First-principles data

Calculations on TaO(PO4) in C2/c with r2SCAN meta-GGA yield a formation energy of -2.79 eV per atom.